Computed values

PBE+D3(BJ) run on InGaSSe (R3m) finished: electron effective mass = 0.13 m_e
revPBE+D3(BJ) run on InGa3Al2As6 (Pm) finished: electron effective mass = 0.05 m_e
PBE+D3(BJ) run on germanium phosphide (C2/m) (remark: doubtful) finished: electron effective mass = 0.26 m_e
LDA run on B4P3N (Cm) finished: electron effective mass = 0.58 m_e
GGA-PBEsol run on Sn2SiGeO8 (Immm) finished: electron effective mass = 0.22 m_e
GGA-PBE run on Mg3Cd3Te5Se (Cm) finished: electron effective mass = 0.13 m_e
PW91 run on HfZrGeSiO8 (I-4) finished: electron effective mass = 1.46 m_e
r²SCAN run on NaBiS2 (I41/amd) finished: electron effective mass = 0.16 m_e
LDA run on Ga5P3As2 (R3m) finished: electron effective mass = 0.05 m_e
vdW-DF2 run on WMoTe4 (Pmma), sheet, 2 layers finished: electron effective mass = 0.48 m_e
PBE+D3(BJ) run on rhombohedral Bi2Se3 (R-3m), sheet, 2 layers finished: electron effective mass = 0.10 m_e
vdW-DF-cx run on lithium bismuthate (R-3) finished: electron effective mass = 0.32 m_e
r2SCAN+D3(BJ) run on silicon disulfide (P42/nmc) finished: electron effective mass = 0.39 m_e
LDA run on Ga4Al2SbPAs4 (C2) finished: electron effective mass = 0.06 m_e
r²SCAN run on K4CdAsP (R3m) finished: electron effective mass = 0.27 m_e
GGA-PBEsol run on GaLuIn2O6 (R3) finished: electron effective mass = 0.25 m_e